Calculated properties

amorphous SiO2 with 4.1 OH per nm², inhibitor layer of butyl(dimethylamino)dimethylsilane (bound by SiMe2(nBu)(NMe2) + H* → SiC6H15* + C2H7N), 1.45 nm² cell / r2SCAN+rVV10 (remark: this method missed its lab check on layers' densities and losses; one patch of a glass that a learned potential made; the slab has a lower form) / saturation coverage, until sites run out or further molecules gain over 0.6 eV less than the first 2.1 molecules per nm²
bare W(110) surface, inhibitor layer of benzenethiol (bound by PhSH → C6H5* + S* + ½ H2), A = 1.48 nm² per cell / RPBE//r2SCAN+rVV10 (remark: r2SCAN+rVV10 missed its lab check on layers' densities and losses; the first product reacted further; this form may be reached only by further steps) / saturation coverage, until sites run out or further molecules gain over 2.0 eV less than the first 2.0 molecules per nm²
bare Ru(0001) surface, inhibitor layer of (diethylamino)trimethylsilane (bound by SiMe3(NEt2) → SiC7H18N* + ½ H2), A = 1.57 nm² per cell / optB88-vdW//r2SCAN+rVV10 (remark: r2SCAN+rVV10 missed its lab check on layers' densities and losses) / saturation coverage, until sites run out or further molecules gain over 1.0 eV less than the first 1.9 molecules per nm²
a-Al2O3 (7.2 OH/nm²), inhibitor layer of iodoethane (bound by EtI + H* → C2H5* + HI), A = 1.11 nm² per cell / ωB97M-V//r2SCAN+rVV10 (remark: r2SCAN+rVV10 missed its lab check on layers' densities and losses; one patch of a glass that a learned potential made; the full layer is unfavourable at 200 °C and 100 Pa; the slab has a lower form) / saturation coverage, until sites run out or further molecules gain over 0.6 eV less than the first 5.4 molecules per nm²
a-HfO2 (6.7 OH/nm²), inhibitor layer of pinacolborane (bound by HBpin + H* → BC6H12O2* + H2), A = 1.19 nm² per cell / rev-vdW-DF2//r2SCAN+rVV10 (remark: r2SCAN+rVV10 missed its lab check on layers' densities and losses; one patch of a glass that a learned potential made; sensitive to the site; the full layer is bonded otherwise than a lone molecule) / saturation coverage, until sites run out or further molecules gain over 1.1 eV less than the first 3.3 molecules per nm²
bare (100) face of TiN, inhibitor layer of HCOOH (bound by HCOOH → CHO2* + ½ H2), A = 1.78 nm² per cell / rev-vdW-DF2//r2SCAN+rVV10 (remark: r2SCAN+rVV10 missed its lab check on layers' densities and losses; its electronic state is in doubt) / saturation coverage, until sites run out or further molecules gain over 1.5 eV less than the first 5.6 molecules per nm²
bare Cu(111) surface, inhibitor layer of acetone (bound by acetone → C3H5O* + ½ H2), A = 1.48 nm² per cell / optB88-vdW//r2SCAN+rVV10 (remark: r2SCAN+rVV10 missed its lab check on layers' densities and losses; the full layer is unfavourable at 200 °C and 100 Pa) / saturation coverage, until sites run out or further molecules gain over 0.5 eV less than the first 4.7 molecules per nm²
a-Si3N4 slab terminated by NH2 (4.3 nm⁻²) and NH (4.3 nm⁻²), inhibitor layer of butyltrihydroxysilane (bound by Si(nBu)(OH)3 + NH2* → SiC4H11O3* + NH3), A = 1.16 nm² per cell / HSE06-D3(BJ)//r2SCAN+rVV10 (remark: r2SCAN+rVV10 missed its lab check on layers' densities and losses; one patch of a glass that a learned potential made; the slab has a lower form) / saturation coverage, until sites run out or further molecules gain over 0.5 eV less than the first 3.4 molecules per nm²
bare Mo(110), inhibitor layer of trimethylamine (bound by NMe3 → C3H8N* + ½ H2), 1.54 nm² cell / optB88-vdW//r2SCAN+rVV10 (remark: r2SCAN+rVV10 missed its lab check on layers' densities and losses; its electronic state is in doubt) / saturation coverage, until sites run out or further molecules gain over 1.1 eV less than the first 3.3 molecules per nm²
wurtzite CoO(0001) with 5.7 bridging OH per nm² (a model of cobalt's native oxide), inhibitor layer of aniline (bound by aniline + OH* → C6H6N* + H2O), 1.40 nm² cell / r2SCAN+rVV10 (remark: this method missed its lab check on layers' densities and losses) / saturation coverage, until sites run out or further molecules gain over 0.5 eV less than the first 3.6 molecules per nm²